crystal & space group & case & method & remark & result \\
\hline
Rb2TlFeO4 & I-4 & - & hybrid DFT (HSE06) & not the ground state & average volume per atom 19 Å^3/atom \\
CsYMnBr$_{6}$ (cesium yttrium manganese bromide) & P312 & (11-20)-oriented surface, 3.5 Å film & HISS & - & calculated band-gap energy 5.1 eV \\
RbK2TiCl6 & R-3 & - & r²SCAN+D3(BJ)-ATM & - & net magnetization 0.1 μ_B/atom \\
Heusler FeCo$_{2}$Ge & - & - & PBEsol+DMFT & - & max. long-lived d moment (PM state) 2.571 μ_B; highest instantaneous on-site magnetic moment of the d electrons 2.760 μ_B \\
InRhO$_{3}$ (indium rhodium oxide) & Pnma & - & hybrid DFT (HSE06) & - & calculated band-gap energy 2.2 eV \\
HfSc$_{8}$Ge$_{3}$N$_{3}$ & Cm & far pair & r²SCAN+D3(BJ)-ATM & - & D(E) averaged from about 0.4 eV below to about 0.4 eV above E$_{F}$ 0.584 states/eV per atom \\
Zr-Ru-Fe-Sn compound ZrRuFeSn & F-43m & (110)-oriented surface, 11.1 Å film & DFT (r2SCAN) & doubtful & net magnetization 0.4 μ_B/atom \\
SrW$_{2}$O$_{6}$ (strontium tungsten oxide) & C2/m & (010)-oriented surface, 4.4 Å film & DFT-LDA & - & calculated band-gap energy 2.4 eV \\
Rb$_{2}$CaZn$_{2}$S$_{4}$ (rubidium calcium zinc sulfide) & C2/m & - & TASK & doubtful & effective mass of electrons 0.59 m0 \\
Pt5B2 & C2/c & (001) surface, 11.4 Å film & DFT (r2SCAN) & - & workfunction 5.6 eV \\
ZrTi2NbN4 & P4mm & Hf substituting for Ti (site 1 of 2), 1 in 8 & DFT (r2SCAN) & doubtful & energy of substitution 0.1 eV \\
Nb$_{2}$Mo$_{2}$S$_{3}$Se$_{5}$ & Cm & 2D slab, 2 layers & rVV10 & - & calculated band-gap energy 0.0 eV \\